C2SnTi6Tl (#225) by vdW-DF-cx => transverse speed of sound in a polycrystal 3.342 km/s, elastic Debye temperature 449.3 K